Computed values

trigonal ZrHfS3Te (P3m1), +1.5% biaxial strain in the (0001) plane; r2SCAN+D3(BJ); lattice parameter a: 3.782 Å; c: 12.14 Å; density ρ: 5.450 g/cm3; mean nearest-neighbour distance: 2.620 Å; smallest first-neighbour distance of sulfur: 2.535 Å; longest S bond length in the first coordination shell: 2.591 Å
rhombohedral NbHfC2 (R-3m), +1% biaxial strain in the (11-20) plane; DFT (r2SCAN); lattice parameter a: 3.237 Å; c: 15.97 Å; density ρ: 10.23 g/cm3; mean nearest-neighbour distance: 2.272 Å; smallest first-neighbour distance of carbon: 2.261 Å; longest C bond length in the first coordination shell: 2.321 Å
tetragonal PtMo2W (P4/mmm); DFT (PBEsol); lattice parameter a: 3.915 Å; c: 3.971 Å; density ρ: 15.58 g/cm3; mean nearest-neighbour distance: 2.768 Å
monoclinic Al2GaTe3 (C2/m); r2SCAN+D3(BJ); lattice parameter a: 17.88 Å; b lattice parameter: 4.085 Å; c: 10.67 Å; density ρ: 4.486 g/cm3; mean nearest-neighbour distance: 2.574 Å; lattice parameter β (conventional cell): 105.6 degrees